First-principles data

With r2SCAN+rVV10, we obtain for one Ne atom in densified amorphous SiO2 (at one cell's bottleneck, in a ring of 10 Si and 10 O atoms, centred 1.84 Å from the nearest atom of the undisturbed glass, closest contact Ne to O 2.28 Å) (remark: the glass is a bond-switching model) a length of the hop over the barrier of 4.9 Å, a largest net move of an atom of the glass in the hop over the barrier of 0.3 Å, a barrier of that single hop from its shallower side (at coarser settings) of 0.40 eV and a barrier of that single hop from its deeper side (at coarser settings) of 0.82 eV.

Calculations on one HF molecule in a-SiCN:H with 39 at.% H (modeled as Si36N22C28H54) (diffusion bottleneck in a single cell, its center 2.02 Å from the closest atom of the guest-free glass, closest contact d(H···H) = 1.86 Å) with r2SCAN+rVV10 (remark: the glass is a bond-switching model; for the intact gas, which may also react with the glass; a lower path may be missing) yield a length of the hop over the barrier of 3.1 Å, a largest net move of an atom of the glass in the hop over the barrier of 0.4 Å, a barrier of that single hop from its shallower side (at coarser settings) of 0.06 eV and a barrier of that single hop from its deeper side (at coarser settings) of 0.23 eV.

Calculations on one H2 molecule in amorphous Si44N62H26 (a model of SiN:H at 20 at.% H concentration) (at the critical doorway of a single cell, a ring made of 10 Si and 10 N, centred 1.52 Å from the nearest atom in the unperturbed glass structure, closest approach (H–H) of 1.73 Å) with r2SCAN+rVV10 (remark: the glass is a bond-switching model) yield a length of the hop over the barrier of 4.4 Å, a largest net move of an atom of the glass in the hop over the barrier of 0.1 Å, a barrier of that single hop from its shallower side (at coarser settings) of 0.52 eV and a barrier of that single hop from its deeper side (at coarser settings) of 0.65 eV.

With r2SCAN+rVV10, we obtain for one HCl molecule in non-crystalline SiC hydrogenated to 42 at.% H (cell formula Si40C44H60) (at the critical doorway of a single cell, a ring made of 10 Si and 10 C, centred 1.63 Å from the nearest atom in the unperturbed glass structure, closest approach (H–H) of 1.46 Å) (remark: the glass is a bond-switching model; for the intact gas, which may also react with the glass) a length of the hop over the barrier of 6.4 Å, a largest net move of an atom of the glass in the hop over the barrier of 1.1 Å, a barrier of that single hop from its shallower side (at coarser settings) of 1.46 eV and a barrier of that single hop from its deeper side (at coarser settings) of 2.69 eV.

With r2SCAN+rVV10, we obtain for one N2 molecule in vitreous ZrO2 (at the bottleneck of one simulation cell, within a ring of 4 Zr and 4 O, centered 1.52 Å from the nearest atom of the unperturbed glass, shortest contact N···O 2.05 Å) (remark: a learned potential made the glass; for the intact gas, which may also react with the glass; a lower path may be missing) a length of the hop over the barrier of 5.2 Å, a largest net move of an atom of the glass in the hop over the barrier of 0.9 Å, a barrier of that single hop from its shallower side (at coarser settings) of 1.80 eV and a barrier of that single hop from its deeper side (at coarser settings) of 3.30 eV.

With r2SCAN+rVV10, we obtain for one Ar atom in hydrogen-free silicon oxycarbide glass with 9 atomic percent carbon (simulated as Si42C10O64) (at the bottleneck of one simulation cell, within a ring of 7 Si and 7 O, centered 2.26 Å from the nearest atom of the unperturbed glass, shortest contact Ar···O 2.60 Å) (remark: the glass is a bond-switching model) a length of the hop over the barrier of 7.5 Å, a largest net move of an atom of the glass in the hop over the barrier of 0.2 Å, a barrier of that single hop from its shallower side (at coarser settings) of 1.02 eV and a barrier of that single hop from its deeper side (at coarser settings) of 1.27 eV.

With r2SCAN+rVV10, we obtain for one Ne atom in porous organosilicate glass (SiCOH) with a CH3:Si ratio of 2:3 (Si27C18O45H54 model) (single-cell bottleneck, center-to-nearest-atom distance 2.72 Å in the pristine glass, closest approach 2.74 Å between Ne and H) (remark: the glass is a bond-switching model; the top is approximate, as no saddle converged) a length of the hop over the barrier of 1.1 Å, a largest net move of an atom of the glass in the hop over the barrier of 0.1 Å, a barrier of that single hop from its shallower side (at coarser settings) of 0.00 eV and a barrier of that single hop from its deeper side (at coarser settings) of 0.00 eV.

Calculations on one H2O molecule in vitreous Ta2O5 (at the bottleneck of one simulation cell, within a ring of 5 Ta and 5 O, centered 1.7 Å from the nearest atom of the unperturbed glass, shortest contact H···O 1.77 Å) with r2SCAN+rVV10 (remark: a learned potential made the glass; for the intact gas, which may also react with the glass; a lower path may be missing) yield a length of the hop over the barrier of 3.8 Å, a largest net move of an atom of the glass in the hop over the barrier of 0.6 Å, a barrier of that single hop from its shallower side (at coarser settings) of 0.42 eV and a barrier of that single hop from its deeper side (at coarser settings) of 1.75 eV.

Calculations on one CO molecule in amorphous SiO2 with one OH group to six Si (modelled as Si36O75H6) (at one cell's bottleneck, in a ring of 12 Si and 12 O atoms, centred 0.5 Å from the nearest atom of the undisturbed glass, closest contact C to H 2.50 Å) with r2SCAN+rVV10 (remark: the glass is a bond-switching model; the top is approximate, as no saddle converged) yield a length of the hop over the barrier of 4.4 Å, a largest net move of an atom of the glass in the hop over the barrier of 1.4 Å, a barrier of that single hop from its shallower side (at coarser settings) of 0.14 eV and a barrier of that single hop from its deeper side (at coarser settings) of 0.19 eV.

With r2SCAN+rVV10, we obtain for one H2 molecule in a-SiO_x with x = 1.5 (simulation cell: Si44O66) (at the bottleneck of one simulation cell, within a ring of 7 Si and 7 O, centered 2.29 Å from the nearest atom of the unperturbed glass, shortest contact H···O 2.36 Å) (remark: the glass is a bond-switching model) a length of the hop over the barrier of 6.0 Å, a largest net move of an atom of the glass in the hop over the barrier of 0.1 Å, a barrier of that single hop from its shallower side (at coarser settings) of 0.37 eV and a barrier of that single hop from its deeper side (at coarser settings) of 0.40 eV.

Calculations on one H2O molecule in vitreous Al2SiO5 (bottleneck geometry for a single cell: centre to nearest atom of the empty glass 1.45 Å, ring composition 6 Al, 3 Si and 9 O, shortest guest–glass separation H···O 1.65 Å) with r2SCAN+rVV10 (remark: a learned potential made the glass; bonds of the glass change; for the intact gas, which may also react with the glass; one of the path's saddles is unconfirmed, so the barrier may be too low; a lower path may be missing) yield a length of the hop over the barrier of 2.1 Å, a largest net move of an atom of the glass in the hop over the barrier of 1.5 Å, a barrier of that single hop from its shallower side (at coarser settings) of 0.56 eV and a barrier of that single hop from its deeper side (at coarser settings) of 1.09 eV.

Calculations on one HF molecule in a-Si:H (10% H, H12Si108 cell) (bottleneck site of one cell, centred 1.39 Å from the nearest atom of the original gas-free glass, encircled by 16 Si ring atoms, nearest contact hydrogen to hydrogen at 1.22 Å) with r2SCAN+rVV10 (remark: a learned potential made the glass; for the intact gas, which may also react with the glass) yield a length of the hop over the barrier of 5.3 Å, a largest net move of an atom of the glass in the hop over the barrier of 0.2 Å, a barrier of that single hop from its shallower side (at coarser settings) of 0.96 eV and a barrier of that single hop from its deeper side (at coarser settings) of 0.97 eV.

With r2SCAN+rVV10, we obtain for one H2 molecule in amorphous Ga2O3 (at one cell's bottleneck, in a ring of 4 Ga and 4 O atoms, centred 1.56 Å from the nearest atom of the undisturbed glass, closest contact H to O 1.94 Å) (remark: a learned potential made the glass; for the intact gas, which may also react with the glass) a length of the hop over the barrier of 3.2 Å, a largest net move of an atom of the glass in the hop over the barrier of 0.2 Å, a barrier of that single hop from its shallower side (at coarser settings) of 1.10 eV and a barrier of that single hop from its deeper side (at coarser settings) of 1.20 eV.

Calculations on one NH3 molecule in vitreous Si4O5N2 (bottleneck geometry for a single cell: centre to nearest atom of the empty glass 1.95 Å, ring composition 8 Si, 4 N and 4 O, shortest guest–glass separation H···O 2.32 Å) with r2SCAN+rVV10 (remark: a learned potential made the glass) yield a length of the hop over the barrier of 2.2 Å, a largest net move of an atom of the glass in the hop over the barrier of 0.7 Å, a barrier of that single hop from its shallower side (at coarser settings) of 0.35 eV and a barrier of that single hop from its deeper side (at coarser settings) of 0.37 eV.

With r2SCAN+rVV10, we obtain for one CO molecule in organosilicate glass (SiCOH) with 25% of the bridging O atoms replaced by CH2 (Si32C16O48H32 supercell) (site: one cell's bottleneck, ring: 8 Si, 2 C, 6 O, center to nearest atom of undisturbed glass: 1.32 Å, shortest contact: O–H 2.35 Å) (remark: the glass is a bond-switching model; the top is approximate, as no saddle converged) a length of the hop over the barrier of 8.0 Å, a largest net move of an atom of the glass in the hop over the barrier of 0.2 Å, a barrier of that single hop from its shallower side (at coarser settings) of 0.66 eV and a barrier of that single hop from its deeper side (at coarser settings) of 0.79 eV.

Calculations on one Kr atom in vitreous Al2O3 (at the bottleneck of one simulation cell, within a ring of 5 Al and 5 O, centered 1.22 Å from the nearest atom of the unperturbed glass, shortest contact Kr···O 2.44 Å) with r2SCAN+rVV10 (remark: a learned potential made the glass; bonds of the glass change) yield a length of the hop over the barrier of 3.5 Å, a largest net move of an atom of the glass in the hop over the barrier of 0.6 Å, a barrier of that single hop from its shallower side (at coarser settings) of 0.91 eV and a barrier of that single hop from its deeper side (at coarser settings) of 1.79 eV.

Calculations on one N2 molecule in PSG with a cation fraction P/(P + Si) of 1/9 (model Si32P4O74) (at the bottleneck of one simulation cell, within a ring of 9 Si and 9 O, centered 1.45 Å from the nearest atom of the unperturbed glass, shortest contact N···O 2.60 Å) with r2SCAN+rVV10 (remark: the glass is a bond-switching model) yield a length of the hop over the barrier of 3.5 Å, a largest net move of an atom of the glass in the hop over the barrier of 0.8 Å, a barrier of that single hop from its shallower side (at coarser settings) of 0.17 eV and a barrier of that single hop from its deeper side (at coarser settings) of 0.22 eV.

With r2SCAN+rVV10, we obtain for one H2 molecule in organosilicate glass (SiCOH) with one methyl group to each Si (modelled as Si22C22O33H66) (at one cell's bottleneck, centred 2.02 Å from the nearest atom of the undisturbed glass, closest contact H to H 2.34 Å) (remark: the glass is a bond-switching model) a length of the hop over the barrier of 3.2 Å, a largest net move of an atom of the glass in the hop over the barrier of 0.6 Å, a barrier of that single hop from its shallower side (at coarser settings) of 0.00 eV and a barrier of that single hop from its deeper side (at coarser settings) of 0.18 eV.

Calculations on one Kr atom in amorphous Si2N2O (at one cell's bottleneck, in a ring of 6 Si, 5 N and 1 O atoms, centred 1.81 Å from the nearest atom of the undisturbed glass, closest contact Kr to N 2.46 Å) with r2SCAN+rVV10 (remark: a learned potential made the glass) yield a length of the hop over the barrier of 5.4 Å, a largest net move of an atom of the glass in the hop over the barrier of 0.7 Å, a barrier of that single hop from its shallower side (at coarser settings) of 1.42 eV and a barrier of that single hop from its deeper side (at coarser settings) of 4.57 eV.

Calculations on one N2 molecule in amorphous hydrogenated carbon (a-C:H) containing 36 at.% hydrogen (C96H54 model) (single-cell bottleneck, center-to-nearest-atom distance 1.81 Å in the pristine glass, closest approach 1.89 Å between N and H) with r2SCAN+rVV10 (remark: the glass is a bond-switching model; for the intact gas, which may also react with the glass) yield a length of the hop over the barrier of 5.3 Å, a largest net move of an atom of the glass in the hop over the barrier of 1.1 Å, a barrier of that single hop from its shallower side (at coarser settings) of 0.81 eV and a barrier of that single hop from its deeper side (at coarser settings) of 0.82 eV.

Calculations on one Ar atom in vitreous Al3O3N (bottleneck of one simulation cell, ring of 7 Al + 2 N + 5 O, centred 0.81 Å from the closest atom of the pristine glass, closest contact Ar···Al 2.39 Å) with r2SCAN+rVV10 (remark: a learned potential made the glass; bonds of the glass change; a lower path may be missing) yield a length of the hop over the barrier of 2.7 Å, a largest net move of an atom of the glass in the hop over the barrier of 1.0 Å, a barrier of that single hop from its shallower side (at coarser settings) of 0.65 eV and a barrier of that single hop from its deeper side (at coarser settings) of 0.83 eV.

Calculations on one Kr atom in BPSG (Si28B6P4O75 model, Si:B:P = 14:3:2) (bottleneck of one supercell, Si7B1O8 ring, centered 1.66 Å from the nearest atom of the pristine host, shortest guest–host distance 2.58 Å for Kr···B) with r2SCAN+rVV10 (remark: the glass is a bond-switching model) yield a length of the hop over the barrier of 4.5 Å, a largest net move of an atom of the glass in the hop over the barrier of 1.5 Å, a barrier of that single hop from its shallower side (at coarser settings) of 0.30 eV and a barrier of that single hop from its deeper side (at coarser settings) of 1.89 eV.

Calculations on one Kr atom in a-SiCN:H with 21 at.% H (modeled as Si46N32C26H28) (at the bottleneck of one simulation cell, in a ring of 9 Si, 4 C and 5 N atoms, centered 1.28 Å from the nearest atom of the unperturbed glass, shortest contact Kr–H 2.17 Å) with r2SCAN+rVV10 (remark: the glass is a bond-switching model) yield a length of the hop over the barrier of 6.2 Å, a largest net move of an atom of the glass in the hop over the barrier of 0.5 Å, a barrier of that single hop from its shallower side (at coarser settings) of 2.10 eV and a barrier of that single hop from its deeper side (at coarser settings) of 3.14 eV.

With r2SCAN+rVV10, we obtain for one Ne atom in vitreous Nb2O5 (at the bottleneck of one simulation cell, within a ring of 7 Nb and 7 O, centered 1.17 Å from the nearest atom of the unperturbed glass, shortest contact Ne···O 2.35 Å) (remark: a learned potential made the glass; bonds of the glass change; the top is approximate, as no saddle converged) a length of the hop over the barrier of 4.3 Å, a largest net move of an atom of the glass in the hop over the barrier of 0.3 Å, a barrier of that single hop from its shallower side (at coarser settings) of 0.26 eV and a barrier of that single hop from its deeper side (at coarser settings) of 0.58 eV.